At the HSE06 level, a nickel substitutional on zirconium in monoclinic ZrO2 (charge +1, spin 1/2, about C1 symmetry, nucleus: Zr with 7 O at 2.04 to 2.42 Å, 2.42 Å from the atom with the most spin) (remark: hardly checked against measurements for such a metal; a lower, rearranged state exists; the isotropic part is numerically unsure by about 3 MHz; the isotropic part lacks core polarization) shows an a_iso(⁹¹Zr) of 6.18 MHz.